Computed values

Task: estimate the LDA result for Cu8Rh (I4/mmm).
Answer: density of states within about 0.2 eV of the Fermi level 0.440 states/eV per atom

Task: estimate the LAK result for 3R-NbSe2 (biaxial ε_∥ = +1%, (0001) plane).
Answer: density of states within about 0.2 eV of the Fermi level 0.948 states/eV per atom and mean Fermi velocity 2.229 10⁵ m/s